HISS gives rock-salt NbC in Fm-3m (+2.25% shear strain between [110] and [001]) a theoretical energy gap of 0.0 eV. When unstrained NbC (NaCl type, Fm-3m) is measured, the band gap is 0 eV (a metal, no gap).
SG4 predicts that monoclinic BiInSe2 in C2/c, no. 15 has a theoretical energy gap of 0.0 eV.